| crystal | space group | system | functional | remark | result |
|---|---|---|---|---|---|
| monoclinic Y6AsP4Bi | C2/m | - | DFT (r2SCAN) | - | As–neighbour distance averaged over the 6 closest atoms 2.909 Å; P–neighbour distance averaged over the 6 closest atoms 2.878 Å |
| BaSrRu2O6 | I-42m | (100) surface, 5.6 Å film | hybrid DFT (HSE06) | - | E_vac − E_VBM 4.60 eV |
| Cs2La2Bi2Se | I4/mmm | - | DFT-PBEsol | doubtful: it relaxed to a cell whose proportions differ from the given one's by over 8% | V/N 44.3 A^3/atom |
| monoclinic Al4Ga3BN8 | Cm | neutral B_i center, supercell of 48 atoms | r2SCAN+D4 | - | net magnetic moment of the simulation cell (spin only) 1 Bohr magnetons; highest spin moment of any atom 0.282 Bohr magnetons |